Simulation summary

Zr2Co2Cu in C2/c / BLYP (remark: doubtful: it includes the strain energy of another functional's geometry) / ΔE_f -0.27 eV/atom
TiTaPt2AlCu3 in Pmm2, orthorhombic / DFT-PBEsol / ΔE_f -0.36 eV/atom
C16H22Br6F2N2Sn in P-1 / optB86b-vdW (remark: doubtful: it includes the strain energy of another functional's geometry) / ΔE_f -0.33 eV/atom
titanium tin platinum sulfide TiSn2PtS8 in Cm, monoclinic / vdW-DF2 (remark: doubtful: it includes the strain energy of another functional's geometry) / ΔE_f -0.60 eV/atom
CuNi5Al2 intermetallic in I4/mmm, tetragonal / DFT-PBEsol / ΔE_f -0.43 eV/atom
TaNbPt3 intermetallic in P4mm, tetragonal / vdW-DF-C09 (remark: doubtful: it includes the strain energy of another functional's geometry) / ΔE_f -0.66 eV/atom
indium iron sulfide InFe5S8 in C2/m, monoclinic / DFT-r2SCAN (remark: doubtful: it includes the strain energy of another functional's geometry) / ΔE_f -0.32 eV/atom
cerium ruthenium antimonide CeRu2Sb2 in I4/mmm, tetragonal / DFT-r2SCAN / ΔE_f -0.53 eV/atom
CaZrSi2O7 in C2 / DFT-PBEsol / ΔE_f -3.18 eV/atom
ordered InAl0.5Ga2.5P3Bi in Pm, monoclinic / DFT-r2SCAN / ΔE_f -0.26 eV/atom
yttrium platinum phosphide YPt2P2 in P4/nmm, tetragonal / DFT (LDA) / ΔE_f -1.02 eV/atom
Y4OTe5 in C2/m / DFT-r2SCAN (remark: doubtful: it relaxed to a cell whose proportions differ from the given one's by over 8%) / ΔE_f -1.75 eV/atom
bismuth tantalate in Cmc21, orthorhombic / DFT-r2SCAN / ΔE_f -2.44 eV/atom
Mg2Zn2S3Te in R3m / DFT-PBEsol / ΔE_f -0.88 eV/atom
tantalum niobium indium carbide TaNbInC in P-3m1, trigonal / DFT-PBEsol / ΔE_f -0.49 eV/atom
NbIr2Al intermetallic in Fm-3m, cubic / RPA@r2SCAN / ΔE_f -0.54 eV/atom
Ta2FeCo2 in Immm / SevenNet-l3i5 (machine-learned potential) / ΔE_f -0.17 eV/atom
SrGeN2O8 in C2/m, monoclinic / SOGGA11 / ΔE_f -0.44 eV/atom
Zr3VSe8 in R-3m / DFT-HSE06 (remark: doubtful: it includes the strain energy of another functional's geometry) / ΔE_f -1.33 eV/atom
dicalcium nitride in R-3m, rhombohedral / RPA@r2SCAN / ΔE_f -0.76 eV/atom
calcium vanadium sulfide CaVS3 in Pnma, orthorhombic / DFT-PBEsol / ΔE_f -1.33 eV/atom
sodium scandium hydride Na2ScH5 in P4/mmm, tetragonal / SCAN / ΔE_f -0.21 eV/atom
Ni2RuAl4 intermetallic in R3m, rhombohedral / BEEF-vdW / ΔE_f -0.22 eV/atom
Ca2ScAg4Ge3 in P-4m2 / DFT-HSE06 / ΔE_f -0.32 eV/atom